Calculated properties

At the HSE06 level, hexagonal CsLaO2 (space group P6_3/mmc, hexagonal) shows a net magnetization of 0.00 μB per atom. At the r²SCAN level, orthorhombic RhBC3N3(CN) (space group Amm2, orthorhombic) shows a net magnetization of 0.00 μB per atom. According to r²SCAN, orthorhombic LaTcO2N (space group P2_12_12_1, orthorhombic) has a net magnetization of 0.00 μB per atom. According to r²SCAN+U, MnBr2 (space group R3m) has a net magnetization of 0.83 μB per atom.